| formula | space group | system | method | remark | result |
|---|---|---|---|---|---|
| diamond cubic Si | Fd-3m | interstitial Re, charge 0, spin 1/2, about D2 symmetry, nucleus: Si with 4 Si at 2.35 to 2.36 Å, 4.5 Å from the atom with the most spin, mean of 4 alike, the lower in axial coupling's size of 2 such | HSE06 | the isotropic part lacks core polarization | Fermi-contact hyperfine coupling a for silicon-29 -11.9 MHz; b(²⁹Si) (A∥ = a + 2b) -0.48 MHz |
| monoclinic (P21/c) ZrO2 with Al on 6.25% of the cation sites and W on 3.12% of the cation sites | - | stress-free, one quasi-random Zr29Al2WO64 cell | HSE06 on r2SCAN+rVV10 geometries | not checked against measurements | total energy relative to the ferroelectric orthorhombic phase (Pca21) -53.2 meV per formula unit |
| wz-ZnO:Na,Ga with 4.17% Na and 4.17% Ga as percentages of all cation sites | - | fully relaxed, one Zn44Na2Ga2O48 SQS, uniform switching through the layered hexagonal (P6_3/mmc) structure | r²SCAN | the same calculation in r2SCAN+rVV10 missed its lab check; real films switch at far lower fields | forward-switching intrinsic Ec, from the steepest gradient of the energy–polarization path 18.3 MV/cm; intrinsic Ec from the steepest slope of the path (backward) 18.2 MV/cm |
| clean diamond(001)-2×1 | - | neutral Sn atom on C's site, 1.01 nm² cell | r2SCAN+rVV10 | includes a rearrangement of the surface; its electronic state is in doubt | average Sn–host bond length for Sn in the second atomic layer 2.18 Å |
| Hf | P6_3/mmc | C interstitial migration, slowest diffusion direction, almost isotropic | RPBE + harmonic transition-state theory on rescaled r2SCAN geometries and vibrations | the same calculation in r2SCAN missed its lab check on diffusivities | log₁₀[D(100 °C)/(m² s⁻¹)] -42.6; log₁₀[D(400 °C)/(m² s⁻¹)] -26.2; log₁₀[D(800 °C)/(m² s⁻¹)] -18.6; diffusion activation energy Q (from the slope of the Arrhenius plot at 400 °C) 2.73 eV; log10 of the diffusion pre-exponential factor D0 (m²/s) at 400 °C -5.8 |
| bare, unpassivated (-111) surface of the monoclinic polymorph of HfO2 | - | surface O atom (bonded to 2 Hf, and to Co of the adsorbate; 0.1 Å above the adsorbate-free surface's top heavy atom) beside reacted dicobalt hexacarbonyl tert-butylacetylene (rearranged), surface coverage 0.76 nm⁻² | HSE06 ΔSCF on r2SCAN+rVV10 geometries | its lab check passed, but had no case like this; other products may be lower; less sure, as electrons probably drifted into a level that the hole pulls down | O 1s binding energy (referenced to the vacuum level of the adsorbate-free surface, calibrated to one measured line) 534.88 eV; O 1s relative binding energy (substrate line set to zero) -0.61 eV |
| supported Bi_5 cluster on Mo(110) with a half-monolayer (2×1) adlayer of O in 3-fold hollows | - | lowest-energy isomer identified, without surface reaction | GGA-PBEsol | the same calculation in r2SCAN+rVV10 missed its lab check; a larger cell may hold a lower, longer shape; rests on an intact structure that is metastable against reacting with the surface; the flat form isn't level | energy per atom to break the cluster up completely into isolated adatoms on the surface -0.16 eV; dissociation energy for loss of one atom as an isolated adatom -0.02 eV; Eb = (E_slab + n E_atom − E_cluster/slab)/n 3.11 eV; fragmentation energy, N → 3 + 2 atoms, both fragments adsorbed -0.68 eV |
| Al7 B1 N8 | Cm | Na at the Al position, ordered alloy, Wyckoff position 4b, coordinated by 4 N at an average distance of 1.90 Å | DD-RSH-CAM | a charge may not be stable | transition level ε(+2/+1) measured from the VBM 1.65 eV; transition level ε(+2/+1) measured down from the CBM 4.24 eV |
| polar orthorhombic (Pca2_1) HfO2, Sr on 3.12% of cation sites, compensating O vacancies on 1.56% of O sites, uncompensated O vacancies on 3.12% of O sites | - | zero pressure, single Hf31SrO61 SQS realization, uniform (no nucleation or domain walls) switching via Pbcm with through-plane O displacement past the cations | HSE06 on r2SCAN+rVV10 geometries | - | calculated band gap (at the transition state) 2.16 eV |
| complex of one oxygen vacancy and one added fluorine atom near the boundary between an amorphous Al2O3 film and bixbyite-phase In2O3(001) | - | within non-crystalline Al2O3, 0.1 Å from interface no. 1 | HSE06 | one site in one model; a nearby site is lower; a lower state of another sort isn't counted; a lower structure may be missing; not checked against measurements | binding energy (positive if bound) relative to interstitial F 5.2 Å into the amorphous Al2O3 (Fermi level at the VBM of bixbyite In2O3) 1.75 eV |
| freestanding ZrO2 membrane with (001) faces and 6 cation layers, derived from the monoclinic P21/c polymorph | - | p(2×1), clean surfaces, 1 substitutional Nb at Zr sites with 1 N at O sites per 54 Å² cell, dopants in the surface cation layer | r2SCAN+rVV10 | not checked against measurements | mean effective co-ordination number of niobium 4.3; mean niobium bond length ⟨d⟩ 1.930 Å; ⟨q_Bader⟩ of Nb 2.68 e; average cation coordination of N 4; mean nitrogen bond length ⟨d⟩ 2.190 Å; ⟨q_Bader⟩ of N -1.64 e |
| bixbyite In2O3 | Ia-3 | F interstitial defect, spin-polarized, total moment 2 μB at charge state +1 and 1 μB at charge state 0 | DD-r2SCAN | the same atoms are lower as another defect; such values missed their lab check | ħΩ (charge +1, +1/0 configuration coordinate) 24 meV; lattice relaxation energy in charge state 0, starting from the relaxed structure of charge state +1 1.16 eV; Huang–Rhys factor on the q = 0 potential energy surface, starting from the q = +1 structure 36; ħΩ (charge 0, +1/0 configuration coordinate) 28 meV; emission linewidth at 0 K for electron capture by the +1 charge state 0.50 eV |